First-principles data

CuCd2GaS4 [No. 121], -3.6% equibiaxial strain in (100), other strain components zero | PBE (remark: without LO-TO splitting) | ω_max(Γ) 345 cm^-1